First-principles data

With r²SCAN+U, we obtain for YMn2O5 in Pbam, No. 55 a volume of 11.0 Å³ per atom.